With GGA-PBEsol, we obtain for a neutral vacancy on the vanadium sublattice (v_V) in Nb7V (space group I4/mmm) (32-site supercell) an electronic density of states near the Fermi level (within about 0.4 eV) of 1.374 states/eV per atom. Calculations on Zr2PdGe2(100) (space group P4/mbm) (thickness t = 6.6 Å) with r2SCAN meta-GGA yield a calculated E_gap of 0.00 eV. With optB88-vdW, we obtain for a sheet of ordered Hf0.5Zr0.5STe (space group C2/m) (2L) a vacuum work function of 5.10 eV. Calculations on TiAu2Cu (space group P4/mmm) with GGA-PBEsol (remark: without LO-TO splitting) yield a maximum zone-center phonon frequency (no LO-TO splitting) of 208 1/cm. With optB88-vdW, we obtain for a neutral In-on-Ti antisite defect (InTi) in Ti2Ir2In (space group P4/mbm) (30-atom cell, μ_i = μ_i(pure element)) (remark: doubtful: it includes the strain energy of another functional's geometry) a ΔE_f of 2.14 eV. With HLE17, we obtain for Pd substituting for Ga (site 1 of 2) in CaGa4O7 (space group C2/c) (6.25% Pd) a total spin moment m_s of the cell of 1 Bohr magnetons and a maximum atom-resolved spin moment of 0.533 Bohr magnetons. With GGA-PBEsol, we obtain for a neutral Cu-on-Ni antisite defect (CuNi) (site 3 of 3) in Ni3Au2CuSn2 (space group Pm) (32-site supercell) an average outward breathing displacement of the defect's nearest neighbours of 0.007 Å and a largest host-atom relaxation distance of 0.111 Å. With HSE12, we obtain for Nb3WC4 (space group R-3m) a calculated E_gap of 0.00 eV. With r2SCAN meta-GGA, we obtain for Zr6MoRh(100) (space group I4/mmm) (thickness t = 7.0 Å) a calculated E_gap of 0.00 eV. Calculations on Ru4Ir(10-11) (space group R-3m) (thickness t = 9.2 Å) with r2SCAN+SOC yield a vacuum work function of 4.56 eV. With DFT-LDA, we obtain for Ga2STe2(100) (space group Imm2) (thickness t = 12.3 Å) an ionisation energy of 5.53 eV. Calculations on substitutional P on the S site (P_S) in Ag3VSSe3 (space group R3m) (substituted fraction x = 1/4) with LAK (remark: doubtful: it includes the strain energy of another functional's geometry) yield a substitutional energy of 1.64 eV.